First-principles data

r²SCAN shifted to the HSE06 gap run on Ca2MgN2 (P21/c) finished: refractive index extrapolated to infinite wavelength = 2.28, high-frequency dielectric constant = 5.19, index of refraction at 589 nm = 2.44, optical birefringence (λ → ∞) = 0.138, 589 nm birefringence = 0.195, energy at which direct absorption first reaches 1 per micrometre = 2.70 eV
r²SCAN run on Mg₄Ni₂In₃ (C2/m, monoclinic) finished: DOS at E_F = 0.29 per eV per atom
r²SCAN run on Cs₃RbTl₂F₉ (P3̄m1, trigonal) finished: N_6s(E_F) of Tl in states/(eV·Tl atom) = 0.46, N_6p(E_F) of Tl in states/(eV·Tl atom) = 0.038, N_2p(E_F) of F in states/(eV·F atom) = 0.064
r²SCAN run on MgZn3 (P63/mmc) finished: real dielectric function ε_1(633 nm) = -37, imaginary relative permittivity (2nk) at 633 nm = 28
r²SCAN run on Ca3PdSn3Ge2 (P-62m) finished: number of 4s electrons per germanium atom in filled states = 1.6, mean energy of the filled germanium 4s states measured from the Fermi level = -8.40 eV, number of 4p electrons per germanium atom in filled states = 3.4, mean energy of the filled germanium 4p states measured from the Fermi level = -2.51 eV
r²SCAN run on CaRh2Sn2 (P4/nmm) finished: spectral width of the hyperbolic regime = 0.00 eV, average imaginary part of the interband relative permittivity (800–2500 nm) = 43
r²SCAN+rVV10 run on CH5ClNO3PZn (P21/c) finished: elastic constant C46 = -0.5 GPa
r²SCAN run on SrBiPaO2 (I4mm) finished: nearest-neighbour bond length d(Pa–O) = 2.22 Å, nearest-neighbour bond length d(Sr–O) = 2.51 Å, nearest-neighbour bond length d(Bi–Pa) = 3.43 Å
r²SCAN run on HfTiNi2 (R-3m) finished: main component V_zz of the EFG tensor at Hf = -24.4 ×10²¹ V/m², asymmetry parameter η of the Hf EFG tensor = 0.00, absolute value of the nuclear quadrupole coupling constant of hafnium = 1990 MHz, highest Hf NQR frequency = 426 MHz, main component V_zz of the EFG tensor at Ti = 7.56 ×10²¹ V/m², asymmetry parameter η of the Ti EFG tensor = 0.00
r²SCAN run on Ti₆NbIr₅ (Cmmm, orthorhombic) finished: plasma energy = 4.10 eV, square root of the mean-square Fermi velocity = 4.56 ×10⁵ m/s, ρλ = 13.8 ×10⁻¹⁶ Ω m², minimum unscreened plasma frequency = 3.25 eV, max. plasma freq. = 5.32 eV, ρλ product along the best axis = 8.21 ×10⁻¹⁶ Ω m²
r²SCAN run on La3Zn2Ge2 (Immm) finished: main component V_zz of the EFG tensor at Zn = 4.60 ×10²¹ V/m², asymmetry parameter η of the Zn EFG tensor = 0.72, absolute value of the nuclear quadrupole coupling constant of zinc = 13.6 MHz, highest Zn NQR frequency = 3.76 MHz, main component V_zz of the EFG tensor at Ge = -3.25 ×10²¹ V/m², asymmetry parameter η of the Ge EFG tensor = 0.06
r²SCAN+rVV10 run on C₃S₈ (P1̄, triclinic) finished: number of 2p electrons per carbon atom in filled states = 3.1, number of 3p electrons per sulfur atom in filled states = 4.0, centroid of the occupied S 3p PDOS (E_VBM = 0) = -3.66 eV